Simulation summary

Q: What does HSE06 on r²SCAN geometries give for an In atom (bonded to 5 O at 2.07 to 2.23 Å) in a-InGaZnO₄ obtained at a quenching rate of 270 K ps⁻¹ (undefected host, quenched structure no. 4) (remark: such values missed their lab check, which had only other elements; a learned potential made the glass; the sign means little, as η is near 1)?
A: The ¹¹⁵In NQCC (C_Q) is -121 MHz.

Task: estimate the LAK on r²SCAN geometries result for an In atom (bonded to 4 O; 3.84 Å from the defect) at an O vacancy (charge 0; the missing O was bonded to 3 In; nearest metals In at 1.7 Å, In at 1.9 Å, In at 2.3 Å, In at 3.1 Å and Ga at 3.3 Å) in a-In–Ga–Zn–O with cation ratio In:Ga:Zn = 2:1:1 (remark: such values missed their lab check, which had only other elements; a learned potential made the glass).
Answer: ¹¹⁵In NQCC (C_Q) 160 MHz

Q: What does DFT-r2SCAN give for an In atom (bonded to 5 O at 2.05 to 2.25 Å) in a-In–Ga–Zn–O with cation ratio In:Ga:Zn = 2:2:1 (undefected host, quenched structure no. 1) (remark: such values missed their lab check, which had only other elements; a learned potential made the glass)?
A: The ¹¹⁵In NQCC (C_Q) is -222 MHz and the ηQ is 0.82.